Computed values

r²SCAN run on cubic AlVFe2 (Fm-3m, cubic), 57Fe Mössbauer effect finished: isomer shift against α-iron (Fe) = -0.05 mm/s, quadrupole splitting (Fe) = 0.00 mm/s
r²SCAN run on tetragonal FeTlFr2O4 (I-4, tetragonal), 57Fe Mössbauer effect finished: isomer shift against α-iron (Fe) = 0.29 mm/s, quadrupole splitting (Fe) = 0.32 mm/s, field gradient Vzz (Fe) = 1.93 ×10²¹ V/m², field gradient's asymmetry (Fe) = 0.00, spin moment in atomic sphere (Fe) = 3.60 μB